Calculations on an In atom (bonded to 5 O; 3.65 Å from the defect) at an O vacancy (charge 0; the missing O was bonded to 1 In, 1 Ga and 1 Zn; nearest metals Ga at 1.6 Å, In at 2.4 Å, Zn at 2.5 Å, Zn at 2.8 Å and In at 3.0 Å) in a-InGaZnO4 cooled at a rate of 270 × 10¹² K/s with r2SCAN (remark: not checked against measurements; a learned potential made the glass; it may ionize in a larger cell; with the core hole its sign may differ) yield an initial-state indium 1s core-electron binding energy minus its mean value in the film without defects of 0.33 eV and an In 1s binding energy shift without final-state effects, relative to the same atom in the absence of the defect of 0.05 eV.